Computed values

compound, case, method, distance between the tellurium and hydrogen atoms [Å], distance between the tellurium and iodine atoms [Å], bond angle ∠(H–Te–I) [°]
gaseous TeHI, name: hydridoiodotellurium, ωB97X-D3(BJ), 1.651, 2.647, 94